DFT results

According to r2SCAN+rVV10, the band of the bend of SiH bonded to three Si (4 modes per cell) at the reacting site after the step Cl* + H* → HCl(g) (at two bonded surface atoms (Si-Cl and Si-H)) on Si(110) surface with all other sites capped by H (cell area 1.3 nm²) (remark: the product may have lower forms) has an ω_harm (intensity-weighted mean) of 626 cm^-1 and a vibrational wavenumber in the harmonic approximation with hydrogen exchanged for deuterium of 468 cm^-1. At the PBEsol level, the band of the rock of CH2 bonded to C and Si (mixed with the rock of CH3 bonded to C; one mode per cell) at the reacting site after the step O-H* + Si(nPr)Cl3 → O-Si(nPr)Cl2* + HCl on amorphous SiO2 with 4.1 OH per nm² (1.5 nm² cell) (remark: such values missed their lab check in r2SCAN+rVV10; one small patch, and a learned potential made the glass; the product may have lower forms) shows an ω_harm of 784 cm^-1.